First-principles data

At the LAK with a full core hole on r²SCAN geometries level, an O atom (neighbours Zn at 1.87 Å (which has 3 O), Zn at 1.89 Å (4 O), Zn at 1.89 Å (4 O), Zn at 2.20 Å (5 O); 3.66 Å from the defect) at an O vacancy (charge +2; the missing O was bonded to 4 Zn; nearest metals Zn at 2.3 Å, Zn at 2.4 Å, Zn at 2.6 Å, Zn at 3.3 Å and Zn at 3.4 Å) in amorphous ternary oxide containing gallium and zinc in a mole ratio of 1 to 5 (1 eV broadening, energy scale calibrated to ZnO's measured peak) (remark: such values missed their lab check; a learned potential made the glass) shows an oxygen K-edge XAS onset (0.25 Mb cross-section threshold) of 531.74 eV, a center of mass of the O K-edge XAS spectrum between 528 and 548 eV of 538.71 eV, a photon energy of the 1st of 4 absorption maxima at the oxygen K edge of 533.8 eV, an O K-edge XAS peak position (peak 2 of 4) of 537.0 eV, an E_peak (O K-edge absorption, peak 3 of 4) of 541.3 eV and an energy of the 4th of 4 peaks in the oxygen K-edge X-ray absorption spectrum of 545.3 eV. According to r²SCAN with half a core hole, the O atom (of those within 4 Å) whose 1s level changes most at an O vacancy (charge +2) in amorphous In-Ga-Zn oxide (In:Ga:Zn = 2:1:1) (remark: such values missed their lab check; a learned potential made the glass; some sites aren't minima in HSE06; some sites include a lasting rearrangement of the glass) has a mean O K-edge absorption threshold energy over the 3 sites coordinated to 2 In and 2 Zn (defined at 0.25 Mb, 1 eV broadening, energy axis calibrated on the measured ZnO peak) of 531.04 eV, a mean O K-edge absorption threshold energy over the 3 sites coordinated to 3 In and 1 Ga (defined at 0.25 Mb, 1 eV broadening, energy axis calibrated on the measured ZnO peak) of 531.26 eV, an onset energy E_onset of the O K absorption edge at 0.25 Mb (average of the 6 sites with a first coordination shell of 1 In, 1 Ga and 1 Zn, 1 eV broadening, calibrated against the measured ZnO peak) of 531.50 eV, a 34-site mean of the normalised first moment M1/M0 of the O K-edge XAS (528–548 eV integration window, 1 eV broadening, calibrated against the measured ZnO peak) of 538.68 eV, a centroid energy Ec of the O K-edge X-ray absorption spectrum (integration window 528–548 eV, 1 eV broadening, measured ZnO peak as energy calibrant, smallest value for 34 sites) of 538.07 eV and a centroid energy Ec of the O K-edge X-ray absorption spectrum (integration window 528–548 eV, 1 eV broadening, measured ZnO peak as energy calibrant, largest value for 34 sites) of 539.28 eV. According to LAK with a full core hole on r²SCAN geometries, an O atom (neighbours Ga at 2.03 Å (which has 5 O), In at 2.08 Å (4 O), In at 2.14 Å (6 O); 2.39 Å from the defect) at an O vacancy (charge +2; the missing O was bonded to 4 In; nearest metals In at 2.2 Å, In at 2.4 Å, In at 2.6 Å, In at 2.7 Å and In at 3.5 Å) in amorphous ternary oxide containing indium and gallium in a mole ratio of 2 to 1 (1 eV broadening, energy scale calibrated to ZnO's measured peak) (remark: such values missed their lab check; a learned potential made the glass) has an oxygen K-edge XAS onset (0.25 Mb cross-section threshold) of 530.78 eV, a center of mass of the O K-edge XAS spectrum between 528 and 548 eV of 538.64 eV, a photon energy of the 1st of 4 absorption maxima at the oxygen K edge of 532.0 eV, an O K-edge XAS peak position (peak 2 of 4) of 534.2 eV, an E_peak (O K-edge absorption, peak 3 of 4) of 541.1 eV and an energy of the 4th of 4 peaks in the oxygen K-edge X-ray absorption spectrum of 544.1 eV. At the LAK with a full core hole on r²SCAN geometries level, an O atom (neighbours Ga at 1.88 Å (which has 4 O), Ga at 1.91 Å (4 O), In at 2.14 Å (5 O)) in amorphous ternary oxide containing indium and gallium in a mole ratio of 1 to 5 (defect-free, quenched sample 8, 1 eV broadening, energy scale calibrated to ZnO's measured peak) (remark: such values missed their lab check; a learned potential made the glass) shows an oxygen K-edge XAS onset (0.25 Mb cross-section threshold) of 532.57 eV, a center of mass of the O K-edge XAS spectrum between 528 and 548 eV of 538.36 eV, a photon energy of the 1st of 2 absorption maxima at the oxygen K edge of 534.3 eV and an O K-edge XAS peak position (peak 2 of 2) of 538.1 eV. At the r²SCAN with half a core hole level, an O atom (neighbours Ga at 1.84 Å (which has 4 O), Zn at 1.89 Å (4 O), Ga at 1.90 Å (4 O); 2.04 Å from the defect) at an O vacancy (charge +2; the missing O was bonded to 1 Ga and 2 Zn; nearest metals Zn at 1.9 Å, Ga at 2.2 Å, Zn at 2.6 Å, Ga at 3.2 Å and Ga at 3.9 Å) in amorphous ternary oxide containing gallium and zinc in a mole ratio of 1 to 2 (1 eV broadening, energy scale calibrated to ZnO's measured peak) (remark: such values missed their lab check; a learned potential made the glass; includes a lasting rearrangement of the glass) shows an oxygen K-edge XAS onset (0.25 Mb cross-section threshold) of 532.60 eV, a center of mass of the O K-edge XAS spectrum between 528 and 548 eV of 539.02 eV, a photon energy of the 1st of 3 absorption maxima at the oxygen K edge of 535.5 eV, an O K-edge XAS peak position (peak 2 of 3) of 537.6 eV and an E_peak (O K-edge absorption, peak 3 of 3) of 546.7 eV. According to r²SCAN with a full core hole, a hydroxyl's O at interstitial H (charge +1) in amorphous ternary oxide containing indium and zinc in a mole ratio of 1 to 5 (remark: such values missed their lab check; a learned potential made the glass; some sites include a lasting rearrangement of the glass) has a mean O K-edge absorption onset over 27 sites (cross-section threshold 0.25 Mb, 1 eV broadening, calibrated to the measured ZnO peak) of 533.38 eV, a lower end of the range of oxygen K-edge onsets across 27 sites (defined at 0.25 Mb, 1 eV spectral broadening, energy axis calibrated with the measured ZnO peak) of 532.13 eV, a 27-site maximum of the O K-shell photoabsorption threshold Eth (0.25 Mb crossing, 1 eV smearing, calibrated to the experimental ZnO peak position) of 533.96 eV, a 1σ spread in the O K-edge onset energy across 27 sites of 0.35 eV, a mean O K-edge absorption threshold energy over the 6 sites coordinated to 1 In and 2 Zn (defined at 0.25 Mb, 1 eV broadening, energy axis calibrated on the measured ZnO peak) of 533.38 eV and a site-averaged O K-edge XANES onset energy (19 sites with 3 Zn nearest neighbors, 0.25 Mb cross-section criterion, 1 eV broadening, energy scale aligned with the measured ZnO peak) of 533.40 eV. At the r²SCAN with a full core hole level, an O atom (neighbours Ga at 1.90 Å (which has 4 O), Ga at 1.93 Å (5 O), In at 2.06 Å (4 O); 2.32 Å from the defect) at an O vacancy (charge +2; the missing O was bonded to 1 In, 1 Ga and 1 Zn; nearest metals Ga at 2.1 Å, In at 2.4 Å, Zn at 2.4 Å, Zn at 2.8 Å and In at 3.2 Å) in a-InGaZnO₄ (low density, 5.24 g/cc) (1 eV broadening, energy scale calibrated to ZnO's measured peak) (remark: such values missed their lab check; a learned potential made the glass) shows an oxygen K-edge XAS onset (0.25 Mb cross-section threshold) of 531.97 eV, a center of mass of the O K-edge XAS spectrum between 528 and 548 eV of 538.42 eV and an O K-edge NEXAFS peak energy (sole peak) of 535.6 eV. At the r²SCAN with a full core hole level, an O atom (neighbours Ga at 1.85 Å (which has 5 O), Ga at 1.87 Å (4 O), Ga at 2.02 Å (5 O); 1.45 Å from the defect) at an O vacancy (charge +2; the missing O was bonded to 3 Ga; nearest metals Ga at 1.8 Å, Ga at 2.0 Å, Ga at 2.4 Å, Ga at 3.2 Å and Ga at 3.2 Å) in amorphous ternary oxide containing gallium and zinc in a mole ratio of 5 to 1 (1 eV broadening, energy scale calibrated to ZnO's measured peak) (remark: such values missed their lab check; a learned potential made the glass) shows an oxygen K-edge XAS onset (0.25 Mb cross-section threshold) of 532.57 eV, a center of mass of the O K-edge XAS spectrum between 528 and 548 eV of 539.03 eV, a photon energy of the 1st of 4 absorption maxima at the oxygen K edge of 534.0 eV, an O K-edge XAS peak position (peak 2 of 4) of 537.6 eV, an E_peak (O K-edge absorption, peak 3 of 4) of 540.2 eV and an energy of the 4th of 4 peaks in the oxygen K-edge X-ray absorption spectrum of 546.1 eV.